With revTPSS, we obtain for TiSiO4 [Cmmm] a theoretical minimum direct band gap of 1.212 eV.
With revPBE, we obtain for PbGe [F-43m] a theoretical bandgap energy of 0.00 eV.
Calculations on CdZnTe2 [R3m] with HSE06@PBE yield a theoretical bandgap energy of 1.33 eV.
Experiment gives GaInO3 (β-Ga2O3 type, C2/m) a band gap of 3.3 eV (approximate). With DFT-r2SCAN, we obtain for hexagonal GaInO3 [P63/mmc] a theoretical minimum direct band gap of 2.459 eV.
Calculations on a sheet of SnO (+2.4% biaxial strain in its plane) with WC yield an electron affinity of 2.48 eV.
When unstrained Ti4AlN3 (P63/mmc) is measured, the band gap is 0 eV (a metal, no gap). With PW91, we obtain for Ti4AlN3 [P63/mmc] (-1% equibiaxial strain in (0001)) a theoretical bandgap energy of 0.00 eV.
Calculations on CaMgAgN [F-43m] with DFT-PBE yield a formation energy per atom of 0.24 eV atom⁻¹.
Calculations on MnHg2Te3 [Cm] (+4.5% shear strain between [010] and [001]) with DFT-PBE (remark: doubtful: the gap is so narrow that the bands may be crossed or inverted) yield a theoretical bandgap energy of 0.13 eV.
With DFT-PBE, we obtain for MgMnF4 [Cmmm] a compression modulus of 90 GPa.
With MACE-MPA-0 (machine-learned potential), we obtain for PbTe [P63/mmc] an energy difference ΔE vs. the rock salt (B1) structure of 88.50 meV/atom.
With MACE-MPA-0 (machine-learned potential), we obtain for ordered Hf0.6Ti0.4O2 [I4/mmm] a volume of 10.3 Å^3/atom.
With DFT-PBEsol, we obtain for Fe5CoPtNi [P4/mmm] (uniaxial strain ε = -1.6% along [010]) a volume of 11.7 Å^3/atom.
Calculations on ordered Cd0.5Hg0.5Br2 [P-4m2] with DFT-r2SCAN yield a m_e* of 0.32 mₑ.
With HSE06@PBE, we obtain for ordered W0.5Mo0.5S0.5Se1.5 [P3m1] (sheared by +1.5% between the [1-100] and [11-20] axes) a theoretical minimum direct band gap of 2.051 eV.
Calculations on Ni7Au [Fm-3m] (sheared by +1.5% between the [110] and [001] axes) with DFT-PBEsol yield a D(E) averaged from about 0.2 eV below to about 0.2 eV above E_F of 1.678 states/eV per atom, a spin polarization P close to the Fermi level of -80.35 %, a max. atomic spin moment m_s of 0.702 μ_B, a strain energy per atom of 1.010 meV/atom and a shear stress of 1.931 GPa.
With DFT-HSE06, we obtain for ZrPN3 [Amm2] a theoretical bandgap energy of 1.52 eV.
With DFT-PBE, we obtain for LuCoGa5 [P4/mmm] (uniaxial strain ε = -3% along [001]) an average transverse strain of 0.891 %.
With DFT-PBEsol, we obtain for Sc2InN3 [P-3m1] an average high-frequency dielectric constant of 9.667.
Calculations on ordered Sn0.5Si0.5O2 [C2] with DFT-r2SCAN yield a m_e* of 0.62 mₑ.
Experiment gives HfN (Fm-3m) a formation enthalpy of -373.6 kJ/mol (298.15 K). With DFT-r2SCAN, we obtain for rock-salt HfN a formation energy per atom of -1.99 eV atom⁻¹.
With r²SCAN+D3(BJ), we obtain for MoReS2Se2 [P-6m2] (+0.5% uniaxial strain along [1-100]) a D(E) averaged from about 0.2 eV below to about 0.2 eV above E_F of 0.394 states/eV per atom.
With DFT-PBEsol, we obtain for Fe2PtNi5 [P4/mmm] a mass per unit volume of 11.00 g/cm^3, an average nearest-neighbor distance of 2.483 Å, a cell length a of 5.061 Å, a c of 3.536 Å and an average distance from the Fe site to its 12 nearest neighbors of 2.521 Å.
With DFT (LDA), we obtain for LaMnCuGe2 [I-4m2] a theoretical bandgap energy of 0.00 eV.
With MS2, we obtain for otavite (CdCO3) [R-3c] (+4.5% equibiaxial strain in (0001)) a hole effective mass (harmonic mean over directions) of 1.672 mₑ.